Computed values

We ran DFT-PBEsol on a neutral Pd interstitial (Pdᵢ) in Ir2 Pd1 Pt1 Si4 (Pm) (32-site supercell, all Δμ = 0 relative to the elemental phases) and found that its defect formation energy is 2.5 eV.

We ran DFT-PBE on a neutral N monovacancy (V_N) (next to 5 Hf and 1 Ti) in ordered Hf₀.₇₅Ti₀.₂₅N (Pmm2) (32-site supercell, all Δμ = 0 relative to the elemental phases) and found that its defect formation energy is 3.3 eV.

When a neutral O monovacancy (V_O) (next to 2 Hf) in ordered BaZr₀.₅Hf₀.₅O₃ (P4/mmm) (30-site supercell, all Δμ = 0 relative to the elemental phases) is calculated with DFT-PBE (remark: doubtful: it includes the strain energy of another functional's geometry), the defect formation energy is 6.8 eV.

We ran DFT-PBE on a neutral N vacancy (site 3 of 4) in WMoN2 (P3m1) (32-atom cell, from the pure elements) and found that its defect formation energy is 1.1 eV.

We ran MACE-MPA-0 (machine-learned potential) on a neutral Ir interstitial (Irᵢ) in Ir1 K4 O4 (I4/m) (36-site supercell, all Δμ = 0 relative to the elemental phases) and found that its defect formation energy is 2.2 eV.

When a neutral W interstitial (Wᵢ) in ReO3-type tungstic oxide (32-atom simulation cell, O-rich chemical potentials) is calculated with DFT-PBEsol (remark: doubtful: it includes the strain energy of another functional's geometry), the defect formation energy is 12.6 eV.

When a neutral O vacancy (next to 1 Ge and 2 Hf) in HfGeO4 (Cmmm) (24-atom cell, from the pure elements) is calculated with DFT-PBEsol, the defect formation energy is 5.2 eV.

When a neutral Ag interstitial (Agᵢ) in Ag3 Br2 I1 (P3̄m1) (24-site supercell, all Δμ = 0 relative to the elemental phases) is calculated with LAK (remark: doubtful: it includes the strain energy of another functional's geometry), the defect formation energy is 2.4 eV.

We ran DFT-r2SCAN on a neutral Sn monovacancy (V_Sn) in a sheet of S6 Sn2 Zr1 (27-site supercell, all Δμ = 0 relative to the elemental phases) and found that its defect formation energy is 3.5 eV.

We ran DFT-PBE on neutral Al on the Ga site (Al_Ga) (site 1 of 2) in ordered Ga₀.₄Al₀.₆As (P1) (30-site supercell, all Δμ = 0 relative to the elemental phases) (remark: doubtful: it includes the strain energy of another functional's geometry) and found that its defect formation energy is -0.3 eV.

When a neutral In-on-Ga antisite (site 2 of 2) in In2GaN3 (P3m1) (36-atom cell, from the pure elements) is calculated with DFT-PBEsol, the defect formation energy is 0.7 eV.

When a neutral Ga monovacancy (V_Ga) in gallium(III) phosphide (32-atom simulation cell, P-rich chemical potentials) is calculated with PBE+D3(BJ) (remark: doubtful: it includes the strain energy of another functional's geometry), the defect formation energy is 3.7 eV.